Computed values

Q: What does HSE06-D3(BJ)//r2SCAN+rVV10 give for the reaction Cu* + Cl* + 2 PMe3(g) → Cu vacancy + CuCl(PMe3)2(g) at a top Cu atom (originally bonded to 3 Cl) on CuCl (110) surface (1.60 nm² cell) (remark: not checked against measurements; the whole slab distorted, so it may not be the real surface)?
A: The overall reaction energy per atom removed is -0.24 eV.